First-principles data

Task: estimate the r2SCAN result for Br on O's site in monoclinic HfO2 (P21/c) (on the O site with 3 Hf neighbours at a mean 2.08 Å, net spin 1 μB at charge 0 and 0 μB at charge -1) (remark: one charge would lose its carrier to a band; such values missed their lab check).
Answer: Franck–Condon relaxation energy in charge state 0 after a vertical transition from charge state -1 0.52 eV, dimensionless Huang–Rhys coupling constant S for the defect relaxing in charge state 0 from its charge -1 geometry 12, effective phonon energy ħΩ in charge state 0, along the 0/-1 configuration coordinate 28 meV and effective phonon energy ħΩ in charge state -1, along the 0/-1 configuration coordinate 24 meV